When the reaction Ru(C2H5)Cp(CO)2* → Ru(cyclo[CCHCHCHCH])(C2H5)(CO)2* + H* on Ru(10-11) is calculated with RPBE//rev-vdW-DF2, the activation barrier from the adsorbed reactant is 0.51 eV and the energy of the transition state relative to the gas-phase reactant is -0.18 eV.
When the reaction NH2* → NH* + H* (decomposition of an adsorbed fragment; the group's H moves to a surface C atom that is bonded to its site) at two bonded surface atoms (Si-NH2 and bare C) on otherwise H-saturated 4H-SiC(112̄0) (1.07 nm² cell) is calculated with HSE06-D3(BJ)//r²SCAN+rVV10 (remark: r2SCAN+rVV10 missed its lab check on barriers), the activation barrier is 2.26 eV and the reverse barrier is 1.85 eV.
We ran r²SCAN+rVV10 on GaN (wurtzite), B content 16.7% of cation sites ((0001) film at +2% biaxial strain, one quasi-random Ga40B8N48 cell) and found that its volume per cation site is 21.11 Å³, its c/a ratio is 1.588, its mean internal parameter u is 0.3782 and its mean in-plane stress (positive if tensile) is 6.6 GPa.
We ran r²SCAN+rVV10//rev-vdW-DF2 on the surface reaction Sc(C₂H₅)Cl₂_ads → Sc(C₂H₄)Cl₂_ads + H_ads on Al₃Sc(111), Al/Sc termination (remark: this method puts whole depositions too far uphill) and found that its reaction energy (each species adsorbed separately) is 0.17 eV.
When aqueous [Sn(SO4)(OH)2(H2O)3] (octahedral, singlet, ligand bound by 1 sulfuryl O; ligand, in any protonation state: sulfate) is calculated with B3LYP-D4/C-PCM with no outer waters, the O-H bond length of the most positive H is 0.975 Å, the zero-point energy is 312.8 kJ/mol and the coordination number of Sn is 6.
We ran HSE06 on an O atom (bonded to 3 Hf at 1.99 to 2.61 Å and 1 Ag at 2.35 Å; bonded to the added Ag; 1.2 Å into the amorphous HfO2 from the interface) at interstitial Ag (charge +1; 0.5 Å into the amorphous In3GaZn2O8 from the interface) in a stack of a-HfO₂/a-In₃GaZn₂O₈ stack (remark: one small model of the interface; includes a wider rearrangement of the stack; atoms move off their sites) and found that its intrinsic-atomic-orbital (IAO) charge of O (ground state) is -0.83 e.
We ran optB86b-vdW on a parallel WS₂ bilayer whose stacking order changes from AbA BcB to AbA CaC as one layer slides over the other (sites lettered from the bottom, anions in capitals) (remark: the same calculation in r2SCAN+rVV10 missed its lab check; sensitive to the choice of valence shells) and found that its width of a shear domain wall (Frenkel-Kontorova model) is 4.32 nm.
When zinc blende GaN with Nd on 33.3% of the cation sites (stress-free, one quasi-random Ga32Nd16N48 cell) is calculated with PBEsol (remark: not checked against measurements), the lattice constant a is 4.794 Å.
We ran HISS on a Ga dangling bond (backed by two As and one O) with Mg in place of the Ga near the interface of Al2O3 on Ga-terminated GaAs(001) (0.7 Å into the GaAs from interface 1, the upper cation-terminated (001) face of GaAs against Al2O3) (remark: one site in one model; the defect moves or rebonds away from this site; a hybrid's energy for a metal is a doubtful reference; not checked against measurements) and found that its passivation reaction energy (negative if exothermic) exchanging atoms with hcp Mg and α-Ga (Fermi level at mid-gap of GaAs) is -2.01 eV.
We ran transition-state theory on optB88-vdW//r²SCAN+rVV10 on TiCl4 adsorbed on a full inhibitor layer of acetylacetone (enol) (bound by Hacac + NH2* → C5H7O2* + NH3; 3.4 per nm²) on a-Si₃N₄ with 4.3 NH₂/nm² and 4.3 NH/nm² (1.16 nm² cell) (remark: not checked against measurements; one patch of a glass that a learned potential made; the slab has a lower form; with estimated vibrations) and found that its Arrhenius activation energy of molecular desorption (250 °C) is 0.98 eV, its log10 of the rate constant of molecular desorption in s⁻¹ (150 °C) is 5.4, its log10 of the rate constant of molecular desorption in s⁻¹ (250 °C) is 7.6 and its log10 of the rate constant of molecular desorption in s⁻¹ (350 °C) is 9.1.
We ran HSE06 on a Na-on-Zn substitution in rhombohedral ZnInGaO₄ in R3m (remark: a lower state may be missing; a further charge may be stable; not checked against measurements) and found that its lowest stable charge is -1 e.
We ran r²SCAN+rVV10//rev-vdW-DF2 on Ir(CH₃C(CH₂)CH₃)F₅(ad) → IrF₅(ad) + CH₃C(CH₂)CH₃(ad) on IrAl(110) (Al/Ir termination) (remark: this method puts whole depositions too far uphill) and found that its reaction energy (each species adsorbed separately) is -0.82 eV.
We ran r²SCAN+rVV10 on the etch step (*Ge)2(*GeH)Si(OH) + HCl(g) → (*Ge)2(*GeH)SiCl + H2O(g) (HCl replacing OH) on Si₀.₅Ge₀.₅(100) fully covered by OH–Si–Ge–H dimers, with the adsorbates on alternating sides of the row (at the Si that starts bonded to O at 1.66, Ge at 2.39, Ge at 2.39 and Ge at 2.46 Å, whose 1.66 Å bond breaks, 1.22 nm² cell) (remark: its k-points omit Γ, so the gap may be too wide; one random arrangement of the alloy) and found that its lowest unoccupied level of the slab (after the step, with any gaseous product gone, relative to vacuum) is -3.39 eV.
When a pair made of a Sr vacancy defect and H in an interstitial position in tetragonal SrTiO₃ in I4/mcm (charge 0, spin 1/2, about C1 symmetry, nucleus: Sr with 12 O at 2.56 to 2.93 Å, 2.93 Å from the atom with the most spin) is calculated with PBEsol on HSE06 geometries (remark: this charge is never the stable one; some of the distortion may be the host's own; the isotropic part lacks core polarization), the isotropic ⁸⁷Sr hyperfine coupling a is 2.38 MHz and the axial ⁸⁷Sr hyperfine coupling b (A∥ = a + 2b) is -0.06 MHz.
We ran a collision-limit estimate on r²SCAN-D4//PBE0-D3(BJ) with Lindemann falloff on the gas-phase reaction AlH(CH3)Br → AlHBr + CH3 (remark: not checked against measurements) and found that its log10 of an upper bound on the rate constant in s⁻¹ (300 °C, in 100 Pa of N2) is -12.1.
When a Si atom (in C3H9Si; bonded to 3 C, and to 3 W of the surface) of reacted SiMe3Cl (split into C3H9Si (on W) and Cl (on W)) on adsorbate-free W(110) (coverage 0.88 per nm²) is calculated with r²SCAN+rVV10 (remark: other products may be lower), the shortest bond length Si-C is 1.90 Å, the longest bond length Si-C is 1.92 Å, the shortest bond length Si-W (to the surface) is 2.63 Å, the longest bond length Si-W (to the surface) is 2.75 Å and the height above the adsorbate-free surface's top heavy atom is 2.2 Å.
When the gas-phase reaction Ag(OH) → Ag + OH is calculated with ωB97M-V//PBE0-D3(BJ) (remark: not checked against measurements), the bond dissociation enthalpy at 298 K is 243.2 kJ/mol, the Gibbs energy of reaction at 298 K and 1 bar is 213 kJ/mol, the Gibbs energy of reaction at 500 K and 1 bar is 192 kJ/mol and the Gibbs energy of reaction at 700 K and 1 bar is 170 kJ/mol.
We ran B2GP-PLYP-D3(BJ)//ωB97X-D3(BJ) on the gas-phase dissociative electron attachment e⁻ + isoprene → CH3C(CH2)CHCH + H⁻ (parent molecule: 2-methyl-1,3-butadiene) (remark: not checked against measurements) and found that its thermochemical threshold energy at 0 K is 4.17 eV.
When the aqueous equilibrium [VF5(H2O)] + F⁻ ⇌ [VF6]⁻ + H2O is calculated with LC-ωPBE-D3(BJ)/SMD//B3LYP-D4 with no outer waters (remark: the same calculation in ωB97M-V/SMD missed its lab check; the method's mean absolute error on like measurements is 8.8 log units), the log10 of the binding constant at 25 °C is 22.8.
We ran rev-vdW-DF2//r²SCAN+rVV10 on the reaction [C2H5O]* + HfCp(NMe2)3 → NMe2* + [C2H5O]Hf(C5H5)(NMe2)2 (HfCp(NMe2)3 = (cyclopentadienyl)tris(dimethylamido)hafnium) at a full inhibitor layer of ethanol (bound by EtOH + OH* → C2H5O* + H2O; 5.9 per nm²), less one molecule per cell, on amorphous HfO₂ with 6.7×10¹⁴ OH/cm² (1.19 nm² cell) (remark: not checked against measurements; one patch of a glass that a learned potential made; other bonds change too; the separated products may be too high) and found that its reaction energy (from the separated reactants to the separated products) is 0.20 eV.
When the etch step (*NH)2(*O)SiF + HF(g) + H2O(g) → (*NH)(*O)SiF2···*NH2 + H2O(g) (HF adding across the Si-N back bond, with H2O as the proton's relay; NH in place of two of the site's O neighbours) on α-cristobalite SiO2(101) with 4.9 single silanols per nm² (1.63 nm² cell) is calculated with RPBE//r²SCAN+rVV10 (remark: r2SCAN+rVV10 missed its lab check on barriers), the activation barrier (from the adsorbed state) is 1.02 eV, the transition-state energy (relative to the separated reactants) is 0.38 eV and the reverse barrier (from the adsorbed products) is 0.58 eV.
We ran RPBE on Au cluster with 6 atoms on Cu(111) (unreacted with the surface) (remark: the same calculation in r2SCAN+rVV10 missed its lab check; a larger cell may hold a lower, longer shape) and found that its energy of the heaped or upright form less the flat-lying form is 0.27 eV.
We ran rev-vdW-DF2//r²SCAN+rVV10 on the reaction O-H* + ZrCl4 → O-ZrCl3* + HCl (first ligand exchange) on OH-terminated β-Ga₂O₃(010) with 5.8 terminal OH/nm² plus 5.8 bridging OH/nm² (1.37 nm² cell) (remark: not checked against measurements; other bonds change too) and found that its reaction energy (from the separated reactants to the separated products) is -1.20 eV, its reaction energy (from the separated reactants to the adsorbed products, before desorption) is -1.60 eV and its desorption energy of the gaseous product is 0.41 eV.
We ran transition-state theory on HSE06-D3(BJ)//r²SCAN+rVV10 on the reaction SiMe3(NMe2) → SiMe3* + NMe2* (with further changes of bonds; SiMe3(NMe2) = (dimethylamino)trimethylsilane) on Cu₂O(100) with 5.6 bridging OH per 100 Å² (model for the native oxide on copper) (1.43 nm² cell, gas at 10 Pa) (remark: r2SCAN+rVV10 missed its lab check on sticking probabilities; other bonds change too; with estimated vibrations) and found that its log10 of the net rate per site in s⁻¹, ignoring competing reactions (150 °C) is -9.5, its log10 of the net rate per site in s⁻¹, ignoring competing reactions (250 °C) is -8.0, its log10 of the net rate per site in s⁻¹, ignoring competing reactions (350 °C) is -7.0 and its log10 of the net rate per site in s⁻¹, ignoring competing reactions (450 °C) is -6.3.
When the (201) surface of antipolar orthorhombic (Pbca) ZrO2 (long axis a, with water at a chemical potential of -1.0 eV from a free molecule's energy at 0 K, lowest termination found) is calculated with r²SCAN+rVV10 (remark: not checked against measurements), the water coverage is 4.0 H2O per nm².
When an In atom (bonded to 6 O at 2.16 to 2.26 Å) in amorphous In-Ga-Zn-O (In:Ga:Zn = 2:1:1) (defect-free, quenched sample 2) is calculated with r²SCAN with semicore states (remark: such values missed their lab check, which had only other elements; a learned potential made the glass), the quadrupole coupling C_Q of ¹¹⁵In is 80 MHz.
When an adlayer of atomic Si on Si/Ti-terminated C54-TiSi2(131) (axes a < b < c) (1.11 nm² cell) is calculated with RPBE//rev-vdW-DF2 (remark: not checked against measurements), the mean formation energy per adsorbate (0.9 per nm², against SiH4(g) and H2(g)) is -0.61 eV, the mean formation energy per adsorbate (2.7 per nm², against SiH4(g) and H2(g)) is -0.54 eV, the mean formation energy per adsorbate (8.1 per nm², against SiH4(g) and H2(g)) is -0.14 eV, the mean formation energy per adsorbate (10.9 per nm², against SiH4(g) and H2(g)) is -0.12 eV, the mean formation energy per adsorbate (13.6 per nm², against SiH4(g) and H2(g)) is -0.10 eV and the mean formation energy per adsorbate (16.3 per nm², against SiH4(g) and H2(g)) is 0.02 eV.
We ran PBEsol on the band of the rock of CH2 bonded to C and N (mixed with the rock of CH3 bonded to C; the lower in wavenumber of 2 such; 3 modes per cell) at the reacting site after the step O-H* + Hf(NEtMe)4 → O-Hf(NEtMe)3* + HNEtMe on Si(100)-(2×1), with one OH and one H on each dimer, and every OH on the same side of the row (1.2 nm² cell) (remark: not checked against measurements; the product may have lower forms) and found that its infrared intensity (per cell, field normal to the surface) is 2.0 km/mol.
When a Si dangling bond (backed by two Ge and one Si) near the interface of HfO2/SiO2 on Si0.75Ge0.25(001) strained to Si (0.6 Å into the Si0.75Ge0.25 from interface 4, the lower (001) face of Si0.75Ge0.25 against SiO2, total charge 0, reaction: Si• + HF → Si-F + H) is calculated with HISS (remark: one path at one site in one model; the released atom ends up bonded, not free; not checked against measurements), the reaction energy (final less initial state) is 0.04 eV.
We ran r²SCAN+rVV10 on the 180° domain wall on the (213̄0) plane in wurtzite GaN (an IDB* with a kink every 2½ cells, whose step moves those kinks, at -3% biaxial strain across the polar axis) (remark: not checked against measurements; small changes of the gap are unreliable) and found that its calculated band gap (of a single domain, on the supercell's k-mesh) is 2.44 eV, its calculated band gap (with the walls, on the supercell's k-mesh) is 2.53 eV, its valence band edge relative to a single domain's is -0.02 eV and its conduction band edge relative to a single domain's is 0.07 eV.
When the aqueous equilibrium [Pd(H2O)4]²⁺ + C2H3N3 ⇌ [Pd(C2H3N3)(H2O)3]²⁺ + H2O (ligand, in any protonation state: 1,2,4-triazole) is calculated with PBE0-D3(BJ)/SMD//B3LYP-D4 with 12 explicit outer waters (remark: the same calculation in ωB97M-V/SMD missed its lab check; the method's mean absolute error on like measurements is 2.2 log units; a structure keeps a stray imaginary mode), the log10 of the binding constant at 25 °C is 9.6.
When polar o-phase (Pca21) Hf₀.₅Zr₀.₅O₂ containing uncompensated O vacancies at a site concentration of 3.12% (stress-free, one quasi-random Hf16Zr16O62 cell) is calculated with r²SCAN+rVV10 (remark: not checked against measurements), the Hill bulk modulus is 211 GPa and the Hill shear modulus is 112 GPa.